AM05 run on hexagonal Si5C in P-6m2, ε_[1-100] = -1%, uniaxial finished: average DOS within approximately ±0.4 eV of the Fermi level = 0.140 states/eV per atom
LC-ωPBE run on orthorhombic Ga2BP3 in Cmc2_1, +1.5% [010] uniaxial strain, lateral dimensions fixed finished: calculated band-gap energy = 6.08 eV
EV93 run on hexagonal CsCaCO3F in P-6m2 finished: average high-frequency dielectric constant = 2.546, zero-frequency electronic refractive index (directional average) = 1.596, birefringence Δn (ne − no) = -0.116
DFT-HSE06 run on CuCd2InSe4 in Cm finished: formation energy from the elements = -0.65 eV per atom
DFT-PBEsol run on monoclinic BaH4O2BrCl in Cm finished: minimum optical phonon frequency ω_min at the Γ point (imaginary modes negative) = 27.16 cm^-1, average high-frequency dielectric constant = 2.276, zero-frequency electronic refractive index (directional average) = 1.509
WC run on cubic Y3InO in Pm-3m finished: cell volume per atom = 21.2 A^3/atom
DFT-PBEsol run on rhombohedral B2PSb in R3m, +1.5% (0001) biaxial strain finished: calculated min. direct gap = 1.283 eV
DFT-r2SCAN run on monoclinic Zr4SeS in C2/m finished: density = 6.213 g/cc, mean nearest-neighbor separation = 2.695 angstrom, unit-cell edge length a = 24.96 angstrom, b-axis lattice constant = 3.479 angstrom, unit cell dimension c = 6.037 angstrom, lattice angle β of the conventional cell = 103.9 deg
vdW-DF3-opt2 run on orthorhombic CsAuS in Cmcm finished: formation energy from the elements = -0.86 eV per atom
SevenNet-0 (machine-learned potential) run on monoclinic VW2 in C2/m finished: cell volume per atom = 15.3 A^3/atom
mBEEF run on rhombohedral ScY2Ga2N5 in R3m finished: electron band mass = 0.23 mₑ
WC run on tetragonal ZrNi2Si2 in I4/mmm, +2.4% (001) biaxial strain finished: average DOS within approximately ±0.2 eV of the Fermi level = 0.530 states/eV per atom
SOGGA11-X run on Zr3GeO8 in Pmmm finished: calculated band-gap energy = 5.19 eV
DFT-HSE06 run on tetragonal HfTiPd in P4/nmm finished: formation energy from the elements = -0.53 eV per atom
DFT-PBEsol run on orthorhombic cesium metatantalate in Cmmm finished: cell volume per atom = 14.6 A^3/atom
DFT (LDA) run on LuTeH in P-6m2 finished: C33 = 174.1 GPa, C44 = 82.09 GPa, Hill-averaged Poisson ratio = 0.188, longitudinal sound velocity vl (polycrystalline) = 4.242 km/s, transverse elastic wave velocity in the polycrystal = 2.630 km/s, Debye characteristic temperature from elastic data = 336.1 K